Computed values

CoIr (space group I4_1/amd, #141) by r2SCAN with spin–orbit coupling -> mL(Co) with spins along the a direction 0.098 μB
ordered MnAs0.5P0.5 (space group P-6m2, #187) by r2SCAN with spin–orbit coupling -> orbital moment of Mn for c-axis magnetisation 0.011 μB, orbital moment of As for c-axis magnetisation 0.004 μB, m_orb(Mn) for M ∥ [120] 0.015 μB, m_orb(As) for M ∥ [120] 0.005 μB
CaFeSi3 (space group I4mm, #107) by r2SCAN with spin–orbit coupling -> m_orb(Fe) for M ∥ [1 −1 0] 0.045 μB, m_orb(Fe) for M ∥ [110] 0.033 μB
beta-TiFeH (space group Pmma) by r2SCAN with spin–orbit coupling -> orbital moment μL of Ti for b-axis magnetisation -0.018 μB, orbital moment μL of Fe for b-axis magnetisation 0.034 μB, mL(Ti) with spins along the a direction -0.017 μB, mL(Fe) with spins along the a direction 0.037 μB